At the PBEsol level, CoMnVSi (F-43m) shows a bulk modulus of 260 GPa.

At the PBEsol level, CuTiGeSi(100) (P4/nmm) (5.4-Å-thick slab) shows an E_surf of 2.06 J/m2.

At the r²SCAN+SOC level, a Pb atom occupying a Sn lattice site in Sn2Ca5Sb (Fmmm) (1 out of 8) shows a N(E) within ~0.4 eV of EF of 0.294 states/eV per atom.

According to PBEsol, USbTe(100) (P4/nmm) (8.5-Å-thick slab) has a N(E) within ~0.2 eV of EF of 2.606 states/eV per atom, a spin polarization P close to the Fermi level of 87.60 % and a maximum spin magnetic moment on a single atom of 2.332 μB.

According to rigid-ion Morse (force field), alumina(10-10) (P63/mmc) (10.5-Å-thick slab) has an E_surf of 2.58 J/m2. In experiments on Al2O3 (phase not stated), the mean surface energy is 0.905 J/m² (face).

According to PBEsol, Cu2TiGe (P4/mmm) has a formation energy of -0.29 eV atom⁻¹.

According to WC, the (311) surface of Sc3Ga (Pm-3m) (7.8 Å film) has a work function Φ of 2.78 eV.

At the r²SCAN level, CdZn2Te3 (P3m1) shows a lattice parameter along the a axis of 4.418 Å and a unit-cell edge length c of 21.81 Å.

At the r²SCAN level, NbAu2 (I4/mmm) shows a N(E) within ~0.4 eV of EF of 0.660 states/eV per atom.

According to PBEsol, Co2Fe (C2/m) has a minimum distance between any two atoms of 2.379 Å.

At the HSE06 level, a Li atom occupying a Ta lattice site in tantalum disulfide (R-3m) (1 out of 8) (remark: doubtful) shows a N(E) within ~0.4 eV of EF of 0.268 states/eV per atom.

According to LDA, Nb5Te4 (I4/m) (remark: doubtful: it includes the strain energy of another functional's geometry) has a formation energy of -0.42 eV atom⁻¹.

According to HISS, InAu2Mg3 (Pmc21) has a N(E) within ~0.4 eV of EF of 0.232 states/eV per atom.

At the r²SCAN level, a neutral Fe vacancy (site 2 of 6) in CoFe14Mn (Cmmm) (relative to the pure elements, supercell of 32 atoms) (remark: doubtful) shows an E_form of 2.16 eV.

At the PBEsol+DMFT level, a N atom occupying a C lattice site in Al2Mn2YC (P4/mmm) (1 out of 4) shows a largest screened d-shell local moment in the paramagnetic phase of 1.289 μB and a largest instantaneous d-shell magnetic moment of 2.283 μB.

According to r²SCAN, a Si atom occupying an Al lattice site (site 4 of 4) in Al9NbTa2 (I4/mmm) (1 out of 36) has a ΔE_sub of 0.51 eV.

According to PBEsol, NiHfGe2(100) (P4/nmm) (5.7-Å-thick slab) has a calculated band gap of 0.00 eV.

At the HSE06 level, a Si atom occupying a C lattice site in discandium carbide (P-3m1) (1 out of 9) shows a ΔE_sub of 1.89 eV.

At the PBEsol level, a Rh atom occupying a S lattice site (site 1 of 3) in pentavanadium octasulfide (C2/m) (1 out of 16) shows a ΔE_sub of 2.56 eV.

According to PBEsol, Zn substituting for Co in Co2HfSi2 (I4/mmm) (1 in 10) has a ΔE_sub of 1.74 eV.

According to r²SCAN, ZnAuFe(101) (P4/nmm) (11.3-Å-thick slab) (remark: doubtful) has a spin polarization P close to the Fermi level of -29.87 %.

At the HSE06 level, the (11-20) surface of VO (R-3m) (6.6 Å film) shows a calculated band gap of 0.00 eV.

According to MEAM (force field), NiPd (C2/m) has a lowest optical phonon frequency at Γ (imaginary shown as negative) of 118.3 cm-1.

At the r²SCAN+rVV10 level, a Zn atom occupying a Ga lattice site in GaHg2CuSe4 (I-4) (1 out of 5) shows a ΔE_sub of 0.40 eV.